* GST124 (GeSb2Te4) in No. 160, sheet, 1-layer slab: HSEsol (remark: doubtful) IP 5.55 eV
* GaAlO3, (100) film, with a thickness of about 12 Å, orientation given in the ordered crystal's own axes: PBE IP 6.81 eV
* B1 magnesia, (001) slab, 8.5 Å thick film: PBE+D3(BJ) IP 5.25 eV; vs measured: MgO (Fm-3m): ionisation energy 9.1 eV (UPS)
* GaAl2As3 in No. 119, (100) slab, 6.1 Å thick film: revPBE IP 5.06 eV
* rock-salt PbSe in Fm-3m, (001) surface, 12.2 Å film: PBE IP 4.55 eV
* Li2GeO3 in Cmc21, (100) surface, 9.6 Å film: WC IP 6.03 eV
* FePtSi2 in No. 4, (001) slab, 4.7 Å thick film: PBE (remark: doubtful) IP 4.98 eV
* SbInSeTe2, sheet: PBEsol (remark: doubtful) IP 4.85 eV
* Ti2N2ClBr in No. 25, sheet, 2-layer: r2SCAN+rVV10 (remark: doubtful) IP 6.10 eV
* InGaN2, (010) film, ~12 Å thick, indexed on the ordered crystal's axes, outermost In replaced by Y: LDA IP 3.34 eV
* Cd2V2O7 in C2/m, (110) surface, 16.6 Å film: r2SCAN IP 7.48 eV
* tantala (Ta2O5) in No. 59, (010) slab, 19.7 Å thick film: HSE06@PBE IP 6.84 eV